Neutral Si on the Pt site (3-fold site) in Sr2Pt4Si3 (C2, no. 5) (36-atom cell, chemical potentials of the pure elements) was studied in DFT-LDA (remark: doubtful: it includes the strain energy of another functional's geometry), where its E_form equals 0.97 eV. Y6Te3Se2 (C2/m, no. 12) was studied in HSE12, where its DOS near E_F (about ±0.4 eV) equals 0.434 states/eV per atom. Within DFT-LDA, a (100)-oriented V5GaAl2 surface (I4/mmm, no. 139) (5.5 Å thick layer) is found to have a work function of 4.68 eV. a (100)-oriented IrCo7Ni2 surface (C2/m, no. 12) (12.5 Å thick layer) was studied in DFT-LDA, where its work function equals 4.24 eV. Neutral Sn on the Zr site (8-fold site) in Zr5Sn3C (P63/mcm, no. 193) (supercell size: 36 atoms) was studied in r2SCAN meta-GGA, where its mean outward relaxation of the nearest neighbours around the defect equals 0.040 Å and its maximum change in position of a host atom equals 0.093 Å. Substitutional Si on the Nb site in rock-salt niobium carbide (Fm-3m, no. 225) (1-in-16 replacement) was studied in r2SCAN meta-GGA, where its substitution energy equals 3.89 eV. The (100) surface of Ag3Zn4Al4 (P-1) (9.4 Å film) was studied in DFT (PBEsol), where its work function equals 4.34 eV. Within HSE06 hybrid DFT, substitutional Ge on the Zn site in spinel zinc gallate (Fd-3m, no. 227) (1-in-4 replacement) is found to have a theoretical maximum gap around the Fermi energy of 1.874 eV and a theoretical energy gap between occupied and unoccupied states of 1.698 eV. a (010)-oriented Sc2IrCoGa4 surface (Amm2, no. 38) (4.1 Å thick layer) was studied in BLYP, where its DOS near E_F (about ±0.2 eV) equals 0.911 states/eV per atom. Within DFT (PBEsol), substitutional Hf on the Co site in FeSi-type cobalt monosilicide (1-in-16 replacement) is found to have a theoretical energy gap between occupied and unoccupied states of 0.000 eV. The (001) surface plane of potassium hydrogen selenite (KHSeO3) (P-1, no. 2) (11.7 Å thick layer) was studied in r2SCAN+D4, where its valence band maximum below the vacuum level equals 5.69 eV. Within vdW-DF2, substitutional Ga on the Zn site (site 1 of 2) in MgTiRh4Zn2 (P4/mmm, no. 123) (1-in-8 replacement) is found to have a DOS near E_F (about ±0.4 eV) of 0.375 states/eV per atom.